Computed values

We ran r2SCAN meta-GGA on Ni at the Fe position in Fe1 N2 (Pnnm, no. 58) (1 in 8) and found that its unit-cell edge length a is 3.815 Å, its unit-cell parameter b is 4.601 Å, its length of lattice vector c is 2.587 Å, its mean distance between the dopant and its 6 nearest neighbours is 1.992 Å and its ΔV/V (per-atom volumes) is 0.661 %.